Calculations on Sr₁₆FeV₇O₃₂ (strontium iron vanadium oxide) (No. 123) with r²SCAN+U yield a density of 5.20 g cm⁻³ and an E_hull (compound itself excluded from the hull) of 22 meV per atom.

Calculations on CdCuAgSiS₄ (No. 82) with r2SCAN yield a density of 4.44 g cm⁻³, an E_hull (compound itself excluded from the hull) of 11 meV per atom and an E_coh of 3.64 eV per atom.

With r2SCAN, we obtain for Ca₄B₆O₁₃ (No. 217) a density of 2.93 g cm⁻³, an E_hull (compound itself excluded from the hull) of 108 meV per atom and an E_coh of 6.43 eV per atom.

With r2SCAN, we obtain for Ca₂GaAl intermetallic (No. 63) a density of 3.00 g cm⁻³, an E_hull (compound itself excluded from the hull) of 20 meV per atom, an E_coh of 3.06 eV per atom and a DOS(E_F) of 0.52 per eV per atom.

With r2SCAN, we obtain for AgPt₂Se₃ (silver platinum selenide) (No. 164) a density of 9.75 g cm⁻³, an E_hull (compound itself excluded from the hull) of -19 meV per atom and an E_coh of 4.02 eV per atom.

Calculations on Au₄SnP₁₀ (gold tin phosphide) (No. 160) with r2SCAN yield a density of 6.88 g cm⁻³, an E_hull (compound itself excluded from the hull) of 1 meV per atom, an E_coh of 3.52 eV per atom and a DOS(E_F) of 0.03 per eV per atom.

With r2SCAN, we obtain for La₂In intermetallic (No. 194) (NM calculation) a density of 6.62 g cm⁻³, an E_coh of 3.90 eV per atom and a DOS(E_F) of 1.299 per eV per atom.

With r2SCAN, we obtain for Li₃BaGe₂ (lithium barium germanide) (No. 12) a density of 3.96 g cm⁻³, an E_hull (compound itself excluded from the hull) of 50 meV per atom, an E_coh of 2.87 eV per atom and a DOS(E_F) of 0.29 per eV per atom.

With r2SCAN, we obtain for K2(ClO4)Cl (P4/nmm) a density of 1.95 g cm⁻³, an E_hull (compound itself excluded from the hull) of 102 meV per atom and an E_coh of 2.99 eV per atom.

Calculations on Sc₂TiN (scandium titanium nitride) (No. 71) with r²SCAN+rVV10 yield a density of 3.74 g cm⁻³, an E_hull (compound itself excluded from the hull) of 71 meV per atom, an E_coh of 5.60 eV per atom and a DOS(E_F) of 0.67 per eV per atom.

Calculations on La₃Ga₈ intermetallic (No. 71) with r2SCAN yield a density of 6.65 g cm⁻³, an E_hull (compound itself excluded from the hull) of -9 meV per atom, an E_coh of 3.86 eV per atom and a DOS(E_F) of 0.27 per eV per atom.

Calculations on Ti₅CuSn₃ intermetallic (No. 193) with r2SCAN yield a density of 6.82 g cm⁻³, an E_hull (compound itself excluded from the hull) of -17 meV per atom, an E_coh of 4.50 eV per atom and a DOS(E_F) of 0.64 per eV per atom.